Simulation summary

- Sc<sub>2</sub>In<sub>3</sub> (P4/m): r2SCAN+D3(BJ) average volume per atom 22.1 Å3/atom
- (0001) Ti<sub>3</sub>Nb<sub>2</sub>Al<sub>2</sub> surface (R-3m), 20.0 Å slab: PET-OMAD-S (machine-learned potential) surface energy γ 2.47 J/m2
- FePtPd<sub>2</sub> (P4/mmm), neutral Pd on the Fe site (PdFe), 32-atom supercell: DFT-PBEsol D(E) averaged from about 0.4 eV below to about 0.4 eV above E<sub>F</sub> 0.992 states/eV per atom, spin polarisation of the electronic states near the Fermi level -31.54 %, net spin magnetization integrated over the cell 30.18 Bohr magnetons, largest local spin magnetic moment μ<sub>spin</sub> 3.311 Bohr magnetons
- PtAg5 (P-62m), (10-10) surface, 17.0 Å film: BEEF-vdW D(E) averaged from about 0.2 eV below to about 0.2 eV above E<sub>F</sub> 0.292 states/eV per atom
- (110) InGa<sub>2</sub>Sb<sub>3</sub> surface (Cmc2<sub>1</sub>), 4.3 Å slab: DFT-r2SCAN electron affinity (EA) 3.69 eV
- ZrPtNi4 (F-43m): TM D(E) averaged from about 0.4 eV below to about 0.4 eV above E<sub>F</sub> 1.067 states/eV per atom
- In<sub>3</sub>Ga<sub>5</sub>C<sub>6</sub> (Pm): DFT-r2SCAN heat of formation 0.67 eV per atom
- FeCu<sub>8</sub> (I4/mmm): DFT-PBEsol (remark: not the ground state) D(E) averaged from about 0.2 eV below to about 0.2 eV above E<sub>F</sub> 0.659 states/eV per atom, spin polarisation of the electronic states near the Fermi level -55.18 %, largest local spin magnetic moment μ<sub>spin</sub> 2.659 Bohr magnetons
- TaVB4 (P6/mmm): DFT-PBEsol average volume per atom 8.4 Å3/atom
- Ta<sub>2</sub>NbVS<sub>10</sub> (Pm): HSE06+D3 theoretical bandgap energy 1.55 eV
- Na2HgSnSe4 (I-4), (100) surface, 16.8 Å film: TM (remark: doubtful: it includes the strain energy of another functional's geometry) surface energy γ 0.24 J/m2
- (110) Ba<sub>2</sub>AuP surface (Fm-3m), 16.5 Å slab: MS1 electron affinity (EA) 2.23 eV
- YCuF6 (R-3), Ag substituting for Cu, 1 in 4: r2SCAN+rVV10 (remark: doubtful: it includes the strain energy of another functional's geometry) substitutional energy 2.51 eV
- Ca<sub>3</sub>La<sub>3</sub>Pd<sub>4</sub> (C2), substitutional Pt on the Pd site (PtPd) (site 1 of 3), substituted fraction x = 1/12: r2SCAN+SOC D(E) averaged from about 0.4 eV below to about 0.4 eV above E<sub>F</sub> 0.720 states/eV per atom
- Cd<sub>2</sub>SnO<sub>4</sub> (Pbam): DFT-PBEsol heat of formation -1.39 eV per atom
- SnGe<sub>5</sub>C<sub>2</sub> (Pmm2): DFT-HSE06 (remark: doubtful: it includes the strain energy of another functional's geometry) heat of formation 0.60 eV per atom